Calculated properties

crystal & space group & theory & computed band gap [eV] \\
\hline
Ba$_2$SrIn$_2$As$_2$P$_2$ & Cm & PBE0 & 1.6 \\